Computed values

HSE06 on r2SCAN geometries run on amorphous InGaO_x (In/Ga = 3/1), O atom (bonded to 4 In; 3.85 Å from the defect) at interstitial H (charge -1; as a hydroxyl; nearest metals In at 2.6 Å, In at 2.6 Å, In at 3.2 Å, Ga at 3.2 Å and In at 3.3 Å) (remark: such values missed their lab check; a learned potential made the glass; it may ionize in a larger cell; metals trap two of the electrons, and in HSE06 such forms are almost never as stable as charge +1) finished: ¹⁷O NMR quadrupolar coupling parameter C_Q = 2.41 MHz
r2SCAN+rVV10 run on AlMe3 adsorbed on a free monolayer of MoS2, coverage 0.72 per nm², intact finished: minimum Al-S distance between adsorbate Al and surface S = 2.80 Å